DFT results

Task: estimate the phonons alone in r2SCAN, at 300 K result for cubic Y3AlO (Pm-3m).
Answer: electron MFP at room temperature from r²SCAN 5.0 nm

Q: What does phonons alone in r2SCAN, at 300 K give for Rh3BeH (P4/mmm)?
A: The electron MFP at room temperature from r²SCAN is 3.6 nm.

Task: estimate the phonons alone in r2SCAN, at 300 K result for hexagonal MgTi4C2S (P-6m2).
Answer: electron MFP at room temperature from r²SCAN 8.5 nm

Q: What does phonons alone in r2SCAN, at 300 K give for hexagonal LaBr (P6_3/mmc)?
A: The electron MFP at room temperature from r²SCAN is 11.5 nm.

Task: estimate the phonons alone in r2SCAN, at 300 K result for hexagonal BaPt (P6_3/mmc).
Answer: electron MFP at room temperature from r²SCAN 19.4 nm

Q: What does phonons alone in r2SCAN, at 300 K give for cubic Sc3BSb (Pm-3m)?
A: The electron MFP at room temperature from r²SCAN is 5.7 nm.

Task: estimate the phonons alone in r2SCAN, at 300 K result for LiPtTe (F-43m).
Answer: electron MFP at room temperature from r²SCAN 5.6 nm

Task: estimate the phonons alone in r2SCAN, at 300 K result for NaPb3 (Pm-3m).
Answer: electron MFP at room temperature from r²SCAN 3.8 nm

Q: What does phonons alone in r2SCAN, at 300 K give for CaF (P4/nmm)?
A: The electron MFP at room temperature from r²SCAN is 38.4 nm.

Task: estimate the phonons alone in r2SCAN, at 300 K result for rhombohedral Y2P (R-3m).
Answer: electron MFP at room temperature from r²SCAN 5.6 nm

Q: What does phonons alone in r2SCAN, at 300 K give for BaInSn (P3m1)?
A: The electron MFP at room temperature from r²SCAN is 3.2 nm.

Task: estimate the phonons alone in r2SCAN, at 300 K result for orthorhombic YPd (Cmcm).
Answer: electron MFP at room temperature from r²SCAN 8.6 nm

Q: What does phonons alone in r2SCAN, at 300 K give for tetragonal Li2CuAlSi2 (P-4m2)?
A: The electron MFP at room temperature from r²SCAN is 11.5 nm.

Task: estimate the phonons alone in r2SCAN, at 300 K result for cubic Li2PtAl (F-43m).
Answer: electron MFP at room temperature from r²SCAN 12.9 nm

Task: estimate the phonons alone in r2SCAN, at 300 K result for tetragonal CsCo2As2 (I4/mmm).
Answer: electron MFP at room temperature from r²SCAN 12.1 nm

Q: What does phonons alone in r2SCAN, at 300 K give for BaIn2Al2 (I4/mmm)?
A: The electron MFP at room temperature from r²SCAN is 17.8 nm.

Task: estimate the phonons alone in r2SCAN, at 300 K result for Pd2Hg (Immm).
Answer: electron MFP at room temperature from r²SCAN 37.1 nm

Q: What does phonons alone in r2SCAN, at 300 K give for tetragonal ScTi2N3 (I4/mmm)?
A: The electron MFP at room temperature from r²SCAN is 3.5 nm.

Task: estimate the phonons alone in r2SCAN, at 300 K result for tetragonal ZrCu3Si2 (P4/nmm).
Answer: electron MFP at room temperature from r²SCAN 12.8 nm

Q: What does phonons alone in r2SCAN, at 300 K give for orthorhombic InSn (Pmmm)?
A: The electron MFP at room temperature from r²SCAN is 5.9 nm.

Q: What does phonons alone in r2SCAN, at 300 K give for Sc2SnN (P63/mmc)?
A: The electron MFP at room temperature from r²SCAN is 11.9 nm.

Q: What does phonons alone in r2SCAN, at 300 K give for rhombohedral Mg5In (R32)?
A: The electron MFP at room temperature from r²SCAN is 15.9 nm.

Task: estimate the phonons alone in r2SCAN, at 300 K result for trigonal LiOs2Be7Si2 (P3m1).
Answer: electron MFP at room temperature from r²SCAN 4.4 nm

Q: What does phonons alone in r2SCAN, at 300 K give for A15 Nb3Os (Pm-3n)?
A: The electron MFP at room temperature from r²SCAN is 5.0 nm.